{"formula": "monoclinic In2BNP2", "sg": "#8", "xc": "DFT-LDA", "electronic density of states near the Fermi level (within about 0.2 eV) [states/eV per atom]": 0.063}
{"formula": "VWRhAg", "sg": "Pmmm", "xc": "DFT (PBEsol)", "electronic density of states near the Fermi level (within about 0.2 eV) [states/eV per atom]": 0.784, "average Fermi velocity [10⁵ m/s]": 3.760, "shear modulus (VRH average) [GPa]": 105.8, "Young's modulus (Voigt–Reuss–Hill average) [GPa]": 277.3, "ν_VRH": 0.311, "longitudinal wave speed cL in a polycrystal [km s⁻¹]": 5.479}
{"formula": "ZrRhNiIn", "sg": "F-43m", "xc": "DFT-LDA", "electronic density of states near the Fermi level (within about 0.2 eV) [states/eV per atom]": 0.748, "average Fermi velocity [10⁵ m/s]": 3.715}
{"formula": "orthorhombic Zr2CoIr3In2", "sg": "#21", "xc": "HSEsol", "electronic density of states near the Fermi level (within about 0.2 eV) [states/eV per atom]": 0.199}
{"formula": "cubic TiRuNiAl", "sg": "#216", "xc": "DFT (PBEsol)", "electronic density of states near the Fermi level (within about 0.2 eV) [states/eV per atom]": 0.735, "average Fermi velocity [10⁵ m/s]": 3.280}
{"formula": "trigonal Pt2Se3Te", "sg": "#156", "case": "uniaxial strain ∥ [1-100]: +1%", "xc": "HISS", "electronic density of states near the Fermi level (within about 0.2 eV) [states/eV per atom]": 0.134}
{"formula": "PbGe", "sg": "Pmma", "xc": "DFT (PBEsol)", "remark": "doubtful: it relaxed to a cell whose proportions differ from the given one's by over 8%", "electronic density of states near the Fermi level (within about 0.2 eV) [states/eV per atom]": 0.372, "average Fermi velocity [10⁵ m/s]": 7.444}
{"formula": "trigonal Ca2Au2PSb", "sg": "#156", "case": "pressurized to 4 GPa", "xc": "HSE06 hybrid DFT", "electronic density of states near the Fermi level (within about 0.2 eV) [states/eV per atom]": 0.032}
{"formula": "orthorhombic Hf2VSi2Ge", "sg": "#65", "xc": "r²SCAN+rVV10", "electronic density of states near the Fermi level (within about 0.2 eV) [states/eV per atom]": 0.578}
{"formula": "tetragonal MgPt6Al", "sg": "#123", "xc": "HSE03+SOC", "electronic density of states near the Fermi level (within about 0.2 eV) [states/eV per atom]": 0.596}
{"formula": "orthorhombic V3C2N", "sg": "#71", "xc": "DFT (PBEsol)", "electronic density of states near the Fermi level (within about 0.2 eV) [states/eV per atom]": 0.607, "shear modulus (VRH average) [GPa]": 217.8, "Young's modulus (Voigt–Reuss–Hill average) [GPa]": 535.8, "ν_VRH": 0.230, "longitudinal wave speed cL in a polycrystal [km s⁻¹]": 10.08, "S-wave velocity of the polycrystalline material [km s⁻¹]": 5.968}
{"formula": "cubic PdNiIn2", "sg": "#225", "xc": "HSE12s", "electronic density of states near the Fermi level (within about 0.2 eV) [states/eV per atom]": 0.279, "average Fermi velocity [10⁵ m/s]": 12.37}
{"formula": "tetragonal BaIn2Sb", "sg": "#99", "xc": "HSE06 hybrid DFT", "electronic density of states near the Fermi level (within about 0.2 eV) [states/eV per atom]": 0.255, "average Fermi velocity [10⁵ m/s]": 6.086, "shear modulus (VRH average) [GPa]": 16.33, "Young's modulus (Voigt–Reuss–Hill average) [GPa]": 41.45, "second-order elastic constant C11 [GPa]": 45.01, "second-order elastic constant C12 [GPa]": 28.79}
{"formula": "cubic BaMgAgBi", "sg": "#216", "xc": "DFT (PBEsol)", "electronic density of states near the Fermi level (within about 0.2 eV) [states/eV per atom]": 0.206, "average Fermi velocity [10⁵ m/s]": 5.299, "shear modulus (VRH average) [GPa]": 6.65, "Young's modulus (Voigt–Reuss–Hill average) [GPa]": 18.86, "second-order elastic constant C11 [GPa]": 62.36, "second-order elastic constant C12 [GPa]": 26.70}
{"formula": "Y2Pd2PBiO2", "sg": "P4mm", "xc": "r2SCAN meta-GGA", "electronic density of states near the Fermi level (within about 0.2 eV) [states/eV per atom]": 0.701}
{"formula": "tetragonal La3Ge", "sg": "#139", "xc": "r2SCAN meta-GGA", "electronic density of states near the Fermi level (within about 0.2 eV) [states/eV per atom]": 1.170, "average Fermi velocity [10⁵ m/s]": 4.107, "intraband plasma frequency ωp (isotropic average) [eV]": 4.781, "in-plane Drude plasma frequency [eV]": 4.961, "(ρλ)_avg over directions [10⁻¹⁶ Ω m²]": 10.73, "in-plane ρ0 × λ (⊥ c) [10⁻¹⁶ Ω m²]": 9.879}
{"formula": "trigonal Pt7Ni2", "sg": "#162", "xc": "r2SCAN meta-GGA", "electronic density of states near the Fermi level (within about 0.2 eV) [states/eV per atom]": 0.872, "spin polarisation near the Fermi level [%]": -27.27, "largest on-site spin moment [μB]": 1.226}
{"formula": "trigonal Pd3AuSn2", "sg": "#164", "xc": "MS0", "electronic density of states near the Fermi level (within about 0.2 eV) [states/eV per atom]": 0.354}
{"formula": "trigonal TaWMo2C4", "sg": "#156", "xc": "r²SCAN+SOC", "electronic density of states near the Fermi level (within about 0.2 eV) [states/eV per atom]": 0.313}
{"formula": "MoNiRu", "sg": "P-6m2", "xc": "DFT-LDA", "electronic density of states near the Fermi level (within about 0.2 eV) [states/eV per atom]": 1.441, "average Fermi velocity [10⁵ m/s]": 2.921}
{"formula": "KCsAl2Si2", "sg": "P4mm", "xc": "DFT-LDA", "electronic density of states near the Fermi level (within about 0.2 eV) [states/eV per atom]": 0.121}
{"formula": "TiMo2Al2", "sg": "P4/mbm", "xc": "DFT (PBEsol)", "electronic density of states near the Fermi level (within about 0.2 eV) [states/eV per atom]": 0.386, "shear modulus (VRH average) [GPa]": 109.6, "Young's modulus (Voigt–Reuss–Hill average) [GPa]": 272.5, "second-order elastic constant C11 [GPa]": 294.7, "second-order elastic constant C12 [GPa]": 118.8, "second-order elastic constant C13 [GPa]": 113.8}
{"formula": "tetragonal Ti3Ag2Ga", "sg": "#123", "xc": "r²SCAN+SOC", "electronic density of states near the Fermi level (within about 0.2 eV) [states/eV per atom]": 1.027}
{"formula": "tetragonal YCuPb5", "sg": "#123", "xc": "HSE06 hybrid DFT", "electronic density of states near the Fermi level (within about 0.2 eV) [states/eV per atom]": 0.411, "second-order elastic constant C11 [GPa]": 56.25, "second-order elastic constant C12 [GPa]": 49.74, "second-order elastic constant C13 [GPa]": 50.88, "second-order elastic constant C33 [GPa]": 50.98, "second-order elastic constant C44 [GPa]": -0.37}
{"formula": "Ga2Al2PBi3", "sg": "R3m", "xc": "HSE06 hybrid DFT", "electronic density of states near the Fermi level (within about 0.2 eV) [states/eV per atom]": 0.052}
{"formula": "L12 TiPd3", "case": "(111) biaxial strain, ε∥ = +1.5%, ε⊥ = 0", "xc": "HISS", "remark": "doubtful: the average over energy may be far from the value at the Fermi level itself, and can even change the other way", "electronic density of states near the Fermi level (within about 0.2 eV) [states/eV per atom]": 0.316}
{"formula": "tetragonal Zn2SnPbSb4", "sg": "#82", "case": "pressurized to 1.5 GPa", "xc": "optPBE-vdW", "electronic density of states near the Fermi level (within about 0.2 eV) [states/eV per atom]": 0.094}
{"formula": "A15 Nb3Sn", "xc": "WC", "electronic density of states near the Fermi level (within about 0.2 eV) [states/eV per atom]": 1.528}
{"formula": "tetragonal Y2LuAlO", "sg": "#123", "case": "pressurized to 10 GPa", "xc": "r2SCAN meta-GGA", "electronic density of states near the Fermi level (within about 0.2 eV) [states/eV per atom]": 0.512}
{"formula": "HfNbRuZn", "sg": "I4/mmm", "case": "+2.25% shear strain between [001] and [110]", "xc": "r2SCAN meta-GGA", "electronic density of states near the Fermi level (within about 0.2 eV) [states/eV per atom]": 0.676, "energy relative to the unstrained structure [meV per atom]": 1.555, "shear stress σs [GPa]": 1.378}
{"formula": "trigonal Ga3AsSb2", "sg": "#156", "case": "pressurized to 6 GPa", "xc": "DFT (PBEsol)", "electronic density of states near the Fermi level (within about 0.2 eV) [states/eV per atom]": 0.029}
{"formula": "orthorhombic Zr2Fe2Al", "sg": "#71", "case": "uniaxial strain ∥ [100]: +3%", "xc": "HSE06 hybrid DFT", "electronic density of states near the Fermi level (within about 0.2 eV) [states/eV per atom]": 0.447, "energy relative to the unstrained structure [meV per atom]": 7.068, "σ_uniaxial (tensile > 0) [GPa]": 4.959}